CsSi [Cmcm]; DFT (PBEsol); formation energy 0.05 eV per atom
Ag5Cl4Br [C2/m]; MACE-MPA-0 (machine-learned potential); formation energy -0.51 eV per atom
GeSnS3Se [P3m1]; vdW-DF-cx (remark: doubtful: it includes the strain energy of another functional's geometry); formation energy -0.38 eV per atom
IrCo [R-3m]; vdW-DF2 (remark: not the ground state; doubtful: it includes the strain energy of another functional's geometry); formation energy 0.11 eV per atom
BiThSe [P4/nmm]; r2SCAN meta-GGA; formation energy -1.28 eV per atom
Cd6S3SeTe2 [P3m1]; PBE+D3(BJ) (remark: doubtful: it includes the strain energy of another functional's geometry); formation energy -0.51 eV per atom
Pb3Ge5 [Pm]; PET-OMat-S (machine-learned potential); formation energy 0.23 eV per atom
NaPSeTe [R3m]; DFT (PBEsol); formation energy -0.32 eV per atom
Nb2TaK3O9 [P4/mmm]; r2SCAN meta-GGA; formation energy -2.86 eV per atom
CsNaGeF6 [F-43m]; DFT (PBE); formation energy -2.68 eV per atom
NbW2MoSe8 [P-6m2]; r2SCAN meta-GGA (remark: doubtful: it includes the strain energy of another functional's geometry); formation energy -0.72 eV per atom
W2NbTaSe8 [P-6m2]; DFT (PBE) (remark: doubtful: it includes the strain energy of another functional's geometry); formation energy -0.68 eV per atom